Simulation summary

gas-phase ion-pair dissociation e⁻ + MoO₂I₂ → MoO₂I⁺ + I⁻ + e⁻
functional: CCSD(T)//ωB97X-D3(BJ)
remark: not checked against measurements; some of this molecule's thresholds have a large triples correction
thermochemical threshold Eth(0 K): 8.84 eV

the gas-phase dissociation Ru(OMe)3 → Ru(OMe)2 + OCH3
functional: B2GP-PLYP-D3(BJ)//ωB97X-D3(BJ)
remark: not checked against measurements
energy required to break the bond at T = 0 K: 2.91 eV

polar orthorhombic (Pca21) ZrO2 with Ba on 3.12% of the cation sites and compensating vacancies on 1.56% of the O sites, clamped to the polar phase's (001) plane at 0% biaxial strain, in its own lowest orientation, one quasi-random Zr31BaO63 cell
functional: r²SCAN+rVV10
remark: not checked against measurements
shortest lattice parameter of the pseudocubic cell: 5.062 Å
length of the middle pseudocubic axis: 5.110 Å
longest edge of the pseudocubic cell: 5.291 Å

a-TiO₂ slab with 4.1 surface OH per nm², reaction C4H9S* + H* → BuSH at a full inhibitor layer of butanethiol (bound by BuSH + OH* → C4H9S* + H2O; 2.7 per nm²), 1.46 nm² surface unit cell
functional: ωB97M-V//r²SCAN+rVV10
remark: r2SCAN+rVV10 missed its lab check on layers' densities and losses; one patch of a glass that a learned potential made; the reference surface relaxed to a lower form
ΔE_rxn to the adsorbed products: -0.27 eV
energy change of reaction, with the gaseous product released from the surface: 0.78 eV
product desorption energy: 1.04 eV

180° domain wall parallel to (10-10) in Al₀.₉₁₇Lu₀.₀₈₃N (wurtzite, P6_3mc), IDB*-type inversion domain wall (zigzag), one random occupation of a 216-site cell
functional: r²SCAN on r²SCAN+rVV10 geometries
remark: not checked against measurements
wall energy: 197 mJ/m²
average Peierls-type barrier for one-step motion of a flat domain wall: 526 mJ/m²

octafluorocyclobutane adsorbed on amorphous SiO2 with 4.1 OH per nm², coverage 0.69 per nm², intact
functional: HSE06-D3//r²SCAN+rVV10
remark: the same calculation in r2SCAN+rVV10 missed its lab check; one small patch, and a learned potential made the glass; the surface is metastable, as it has a lower form
Ead (negative values indicate attraction to the surface): -0.45 eV

c-indium(III) oxide, In vacancy (V(In)), In sublattice position coordinated by 6 O atoms, mean separation 2.19 Å, total spin magnetization 1 μB (charge state 0), 0 μB (charge state -1)
functional: r²SCAN
remark: one charge is never the lowest (negative U); a lower electronic state was found; the host also self-traps holes; such barriers missed their lab check, and real ones can be far lower
Marcus barrier for hole capture in charge state -1: 0.01 eV

gaseous Cu(OH)2, name: dihydroxocopper
functional: binary-encounter-Bethe (BEB) theory on Hartree-Fock orbitals with an ωB97M-V threshold
remark: not checked against measurements; its ionization threshold is unsure; Hartree-Fock's electronic state may differ from DFT's
total electron impact ionisation cross-section at 100 eV: 6.47 Å²
total electron impact ionisation cross-section at 200 eV: 5.84 Å²
total electron impact ionisation cross-section at 500 eV: 3.92 Å²
total electron impact ionisation cross-section at 1000 eV: 2.54 Å²

isolated system of one neutral calcium atom and one neutral niobium atom, lowest electronic state found, classical scattering, repulsive part of the potential, vs. center-of-mass energy
functional: scalar-relativistic LDA
remark: not checked against measurements
transport cross-section σtr at E = 100 eV: 4.00 Å²
transport cross-section σtr at E = 300 eV: 2.45 Å²
transport cross-section σtr at E = 1000 eV: 1.29 Å²
transport cross-section σtr at E = 3000 eV: 0.627 Å²

Cu₂O(100) with 5.6 bridging OH/nm² (model of native copper oxide), reaction O-H* + MoCl5 → O-MoCl4* + HCl at a full inhibitor layer of aniline (bound by aniline + OH* → C6H6N* + H2O; 4.2 per nm²), less one molecule per cell,, 1.43 nm² slab cell, gas phase at 10 Pa
functional: transition-state theory on r²SCAN+rVV10
remark: not checked against measurements; an unconfirmed saddle; with estimated vibrations
log10 γ (γ = reaction probability per collision) at 400 °C: 0.0

interstitial H near the interface of SiO₂ with the polar 4H-SiC faces, (0001) and (000-1), 0.3 Å into the amorphous SiO2 from interface 2, the C face, (000-1), of 4H-SiC against SiO2, bonded to 1 C + 1 Si at charge +1, bonded to 1 Si at charge -1
functional: r²SCAN
remark: one site in one model; not converged with the cell's size; its depth differs with its charge; the same calculation in HSE06 missed its lab check
spacing of the (q/q−1) and (q+1/q) charge transition levels, U_eff = ε(q/q−1) − ε(q+1/q), at q = 0: 0.54 eV

gas-phase reaction SeH(nPr) → SeH + nPr
functional: a collision-limit estimate on ωB97M(2)//PBE0-D3(BJ)
remark: not checked against measurements
log10 of the upper limit to the high-pressure-limit rate constant (s⁻¹) at 200 °C: -11.7
log10 of the upper limit to the high-pressure-limit rate constant (s⁻¹) at 300 °C: -6.5
log10 of the upper limit to the high-pressure-limit rate constant (s⁻¹) at 400 °C: -2.9

amorphous oxide with a metal composition of In:Ga:Zn = 4:1:1, O atom (bonded to 2 Ga and 1 Zn; 3.63 Å from the defect) at interstitial H (charge -1; as H on metal; nearest metals Zn at 1.7 Å, Ga at 1.7 Å, Zn at 2.3 Å, Zn at 2.7 Å and Ga at 3.1 Å)
functional: r²SCAN
remark: not checked against measurements; a learned potential made the glass; usually not the lowest form at this charge; without the cell's charged background, about 0.2 eV higher per unit of positive charge; with the core hole its sign may differ
initial-state ΔBE(O 1s) vs. the O mean in the defect-free film: 0.34 eV
O 1s BE shift (initial state only, same atom, defective minus pristine): 0.07 eV

calcium-doped tetragonal ZrO₂ (space group P42/nmc) with Ca on 6.25% of its cation sites and compensating vacancies on 3.12% of its O sites, zero stress, one Zr₃₀Ca₂O₆₂ special quasirandom structure (SQS)
functional: HSE06
remark: not checked against measurements; the tetragonal cell is distorted, and is tetragonal only on average
theoretical energy band gap (counting any defect levels): 5.6 eV

nickel monosilicide (NiSi) (#62), [010](001) slip, spacing of the two atomic layers either side of the cut: 0.93 Å, lattice constants in the order b < a < c
functional: LDA on r²SCAN geometries
remark: not checked against measurements
γus (normal relaxation only): 2038 mJ/m²

vacancy-compensated Mg-doped zinc-blende Al₀.₇₅Sc₀.₂₅N (12.5% of cation sites substituted, 4.17% of N sites vacant), zero stress, one Al₃₀Sc₁₂Mg₆N₄₆ special quasirandom structure (SQS)
functional: r²SCAN
remark: not checked against measurements
energy relative to the wurtzite phase: 115.3 meV per formula unit

TiN (100), bare, reaction MoO2Cl2 → MoO2Cl* + Cl* at a full inhibitor layer of butyltrihydroxysilane (bound by Si(nBu)(OH)3 → SiC4H11O3* + ½ H2; 5.6 per nm²), less one molecule per cell,, 1.78 nm² surface unit cell
functional: rev-vdW-DF2//r²SCAN+rVV10
remark: not checked against measurements
final-state energy with products adsorbed, relative to reactants at infinite separation: -0.12 eV

diamond-cubic germanium, O-N pair (Oᵢ–N(Ge)), most stable configuration of each charge state
functional: HSE06
minimum principal component of the elastic dipole tensor, charge state -1, Fermi level at the valence band maximum (positive for expansion): -13.7 eV
intermediate principal value of the elastic dipole tensor (positive = expansive) for charge state -1, Fermi level at the VBM: -4.7 eV
P1 in the -1 charge state for EF = Ev (elastic dipole principal values ordered P1 ≥ P2 ≥ P3, positive for dilatation of the crystal): 9.1 eV

amorphous oxide with a metal composition of In:Ga:Zn = 10:1:1, In atom (neighbours O at 2.04, 2.13, 2.19 and 2.38 Å; H at 1.73 Å; nearest metal Zn at 3.15 Å; 1.73 Å from the defect) at interstitial H (charge -1; as H on metal; nearest metals In at 1.7 Å, In at 2.2 Å, Zn at 2.3 Å, Zn at 3.4 Å and In at 3.5 Å)
functional: r²SCAN
remark: such values missed their lab check, which had only other elements; a learned potential made the glass; usually not the lowest form at this charge; includes a lasting rearrangement of the glass
¹¹⁵In quadrupolar coupling constant C_Q: -292 MHz
quadrupolar asymmetry parameter ηQ: 0.74

a-AlF₃, reaction Al* + 3 F* + Hhfac(g) → Al vacancy + AlF2(hfac)(g) + HF(g) at a top Al atom (originally bonded to 5 F), surface unit cell of 1.39 nm²
functional: HSE06-D3(BJ)//r²SCAN+rVV10
remark: r2SCAN+rVV10 missed its lab check on which materials etch; one site of one small amorphous model
energy of the overall reaction per atom removed: 3.00 eV

anatase TiO2 with 2 Al for Ti and 1 O vacancy in 8 formula units, lowest arrangement found, stress-free
functional: r²SCAN+rVV10
remark: this method missed its lab check; a lower form of the rutile cell exists; the anatase cell is partly reconstructed; a lower form of the anatase cell exists; these methods wrongly put other TiO2 phases below rutile
E − E_rutile: -49.4 meV per formula unit

2H-aluminum nitride, H-C pair (Hᵢ–C(N)), most stable configuration of each charge state
functional: r²SCAN
remark: not checked against measurements
trap level Et − Ev (+1/0): 0.09 eV
linear pressure coefficient of ε(+1/0) − E_VBM: -5 meV/GPa
pressure coefficient of the (+1/0) transition level relative to the conduction band, as depth below the CBM: 47 meV/GPa

sinoite (disilicon dinitride oxide), substitutional As on the Si site (As(Si))
functional: r²SCAN
net atomic charge of As from Bader analysis, defect charge state +1: 2.59 e
net atomic charge of As from Bader analysis, defect charge state -1: 1.61 e
net atomic charge of As from Bader analysis, defect charge state -3: 0.61 e
net atomic charge of As from Bader analysis, defect charge state -4: 0.01 e

F_i at the t-MoSi₂(110)/3C-SiC(111) CSL interface (Si-terminated SiC), Γ = 1/0.71 atoms/nm², 4:9 interface supercell, twisted by 0.1°, SiC lattice strained -2% and -2.3%
functional: PBEsol
remark: not checked against measurements; an idealized interface, with no sites tried inside the SiC
interstitial segregation energy from bulk MoSi₂ at the lowest-energy segregation site (negative if exothermic): -4.62 eV